rhombohedral Cd4ZnSe2Te3 [R3m, rhombohedral] | PET-OMat-S+D3(BJ) (machine-learned potential) | arithmetic mean of the Voigt and Reuss shear moduli 14.39 GPa | isotropic Young's modulus in the Voigt–Reuss–Hill (VRH) scheme 38.94 GPa | elastic tensor component C11 66.79 GPa | elastic tensor component C12 33.26 GPa | elastic tensor component C13 30.31 GPa | elastic tensor component C33 75.89 GPa